Simulation summary

Crystal; Symmetry; Theory; Volume [Å³/atom]
Hf7VO16; #1; r2SCAN0; 11.3